Simulation summary

Task: estimate the DFT-PBE result for Co1 Ni1 Ru1 Si6 [I4mm] (external pressure of 6 GPa).
Answer: density of states within about 0.2 eV of the Fermi level 0.344 states/eV per atom

Q: What does DFT-PBEsol give for LaMnAu2 [P4/mmm] (+2% biaxial strain in the (001) plane, other dimensions held)?
A: The mean distance to the nearest neighbour is 2.910 Å, the shortest distance from Mn to its first shell of neighbours is 2.799 Å and the longest distance from Mn to its first shell of neighbours is 2.799 Å.